- wurtzite GaN (P63mc), B on Ga's site next to interstitial Be, charge 0, C1 but nearly Cs symmetry, local vibrational mode: the 12th highest of 13, in a phonon gap: DFT-r2SCAN (remark: its lab check passed, but had no case like this) harmonic wavenumber 381 cm-1, harmonic wavenumber (¹⁰B in place of ¹¹B at the defect's B) 382 cm-1, harmonic wavenumber (¹⁵N in place of ¹⁴N at an N 1.43 Å from the defect's B) 376 cm-1
- rutile germanium(IV) oxide (P42/mnm), substitutional Pd on the Ge site, spin magnetic moments of 0 and 1 μB in charge states 0 and -1, respectively: HISS (remark: from an extrapolated curve; such barriers missed their lab check, and real ones can be far lower) classical capture barrier from the configuration-coordinate curves (electron capture at charge 0) 0.06 eV